crystal	symmetry	system	method	result
cubic yttrium oxide	-	complex of germanium at the yttrium position and silicon at the yttrium position (Ge_{Y}–Si_{Y}), C1 geometry, q = +2	RPBE at r²SCAN's lattice	mean separation of the defect's silicon atom from 4 neighbouring oxygen atoms 1.697 Å
zincite (zinc oxide)	-	complex of silicon at the zinc position and tin at the zinc position (Si_{Zn}–Sn_{Zn}), q = +2, point group Cs	PBEsol at r²SCAN's lattice	mean separation of the defect's silicon atom from 4 neighbouring oxygen atoms 1.668 Å
alpha-quartz germanium dioxide	-	complex of silicon at the germanium position and silicon at the germanium position (Si_{Ge}–Si_{Ge}), C1 geometry, q = 0	RPBE at r²SCAN's lattice	d_avg(Si–O) for the second of two defect Si atoms (4 O neighbors) 1.642 Å; mean Si–O distance (one Si of the defect pair to 4 O neighbours) 1.641 Å
HfO2 (hafnium oxide)	Pca21	complex of silicon at the hafnium position and strontium at the hafnium position (Si_{Hf}–Sr_{Hf}), C1 geometry, q = -2	HSE06 at r²SCAN's lattice	mean separation of the defect's silicon atom from 4 neighbouring oxygen atoms 1.673 Å